DFT results

DFT (r2SCAN) predicts that YPd2Au4 (#139) has a Fermi-level density of states of 0.44 per eV per atom.

DFT (r2SCAN) predicts that Pd4Ge3Si (Pm) has a lightness (L*) of 78, an a* value of -1, a colour coordinate b* of 0.00 and a chroma in the CIE L*a*b* colour space of 1.